When LaTaO4 (space group P2/c) is calculated with DFT-PBEsol, the average distance from the La site to its 8 nearest neighbors is 2.491 Å. We ran DFT-PBE on LaO$_8$Ta$_2$Y (space group C2, monoclinic) and found that its average distance from the La site to its 8 nearest neighbors is 2.491 Å.